| Crystal | Case | Method | Remark | Forward energy barrier [eV] | Back-reaction barrier, E_b,rev [eV] | Energy change of the reaction (products minus reactants) [eV] |
|---|---|---|---|---|---|---|
| Si DB backed by three O atoms near the Si(001)/SiO2 interface | 3.1 Å into the amorphous SiO2 from interface 1, total charge 0, reaction: Si-H + H2O → Si-OH + H2 | DFT-HSE06 | one path at one site in one model; not checked against measurements | 1.76 | 2.40 | -0.65 |